Hg3SeTe2 (Cm, no. 8), Cm ordered phase / SCAN+rVV10 / theoretical band gap: 0.00 eV
Ga4SnSb2Te (Cm) / r2SCAN / mass per unit volume: 5.399 g/cm³ / mean nearest-neighbour (NN) spacing: 2.638 Å / a: 12.37 Å / unit-cell edge length b: 8.751 Å / unit-cell parameter c: 14.48 Å / conventional unit cell angle β: 115.2 deg
Co3Pd (P-6m2, no. 187) / PBEsol / mean density of states in a window of roughly ±0.2 eV centred on EF: 0.994 states/eV per atom / mean Fermi velocity ⟨vF⟩: 3.006 10⁵ m/s / spin polarization near EF: -66.84 % / highest spin moment of any atom: 1.727 μ_B
HfNbSi2W2 (Amm2, no. 38) / HSE06 / E_f: -0.14 eV atom⁻¹